ordered Mg5Al1.5In0.5 in Cm | DFT-PBE | average distance d_avg from In to the 10 nearest atoms: 3.050 Å | average distance d_avg from Al to the 10 nearest atoms: 2.984 Å